Calculations on nitrogen-site arsenic (AsN) in Sr3NBi [Pm-3m] (1/7 substitution) with GGA-PBEsol yield a ΔE_sub of 0.59 eV.
Calculations on palladium-site sodium (NaPd) in CsCl-type PdAl (1/16 substitution) with MS-PBEl (remark: doubtful: it includes the strain energy of another functional's geometry) yield a ΔE_sub of 3.18 eV.
With r²SCAN, we obtain for niobium-site nickel (NiNb) (7-fold site) in Nb5Se4 [I4/m] (1/15 substitution) a ΔE_sub of 0.92 eV.
With optB88-vdW, we obtain for lutetium-site calcium (CaLu) in LiLuPdGe [F-43m] (1/8 substitution) (remark: doubtful: it includes the strain energy of another functional's geometry) a ΔE_sub of 0.30 eV.